Simulation summary

At the r²SCAN-L level, Mg2Cd2Zn2Te5Se (Pm) (remark: doubtful: it includes the strain energy of another functional's geometry) shows an E_mix (ref. MgCdZnTe3 and MgCdZnSe3, both R3m) of -8.134 meV per atom.